Q: What does r2SCAN give for AlCo8Si4 [R-3m]?
A: The total magnetic moment per atom is 0.68 μB per atom.

Task: estimate the rev-vdW-DF2 result for SnSiSe3 [Cc].
Answer: total magnetic moment per atom 0.00 μB per atom

Q: What does r2SCAN+rVV10 give for ZrVTe4 [Pnma]?
A: The total magnetic moment per atom is 0.35 μB per atom.

Task: estimate the r2SCAN result for Ir12Fe5La2 [R-3m] (remark: the magnetic order is undecided).
Answer: total magnetic moment per atom 0.26 μB per atom

Q: What does r2SCAN+rVV10 give for chromium(III) selenide [C2/c] (remark: the magnetic order is undecided)?
A: The total magnetic moment per atom is 1.20 μB per atom.

Q: What does r2SCAN+rVV10 give for In11C20F17 [P1]?
A: The total magnetic moment per atom is 0.00 μB per atom.

Q: What does r2SCAN give for Ga3NbC6 [Pm-3m]?
A: The total magnetic moment per atom is 0.00 μB per atom.

Q: What does r2SCAN give for Cu2C [Pnnm]?
A: The total magnetic moment per atom is 0.00 μB per atom.

Q: What does r2SCAN give for RuNb2O6 [P321]?
A: The total magnetic moment per atom is 0.00 μB per atom.

Task: estimate the r2SCAN+U result for Nb2Ni3Pb3Li4O16 [P1].
Answer: total magnetic moment per atom 0.00 μB per atom

Task: estimate the r2SCAN result for Ni2MnLa [Cmcm] (remark: the magnetic order is undecided).
Answer: total magnetic moment per atom 1.14 μB per atom

Q: What does r2SCAN+U give for RhMnLaO4 [P2_1]?
A: The total magnetic moment per atom is 0.00 μB per atom.